When WZn$_2$Ga [P4/mmm] is calculated with r2SCAN, the formation energy from the elements is 0.18 eV atom⁻¹. We ran r2SCAN on PaHfC$_2$ [R-3m] and found that its magnetization M is 0.00 μ_B/atom. We ran r2SCAN on a Ra$_2$InSb$_2$F(110) slab [P4$_2$/mcm] and found that its surface energy σ is 0.47 J m-2. When Ag$_2$Ta$_3$S$_6$ [P6$_3$/mmc] is calculated with r2SCAN, the volume per atom is 19.3 Å^3/atom.